GaP, P-site Sn, charge -1, atom: Ga with 3 P at 2.36 Å and 1 Sn at 2.50 Å, 2.5 Å from the defect by PBEsol ΔSCF on r²SCAN geometries (remark: such values missed their lab check, which had only other elements; one k-point can split like atoms by about 0.3 eV) → Ga 2p BE shift vs. pristine crystal -0.74 eV